Compound; Space group; Case; Method; Valence band maximum below the vacuum level [eV]
ordered Rb0.2K0.8F(100); C2/m, #12; d_slab = 11.0 Å; r²SCAN; 5.7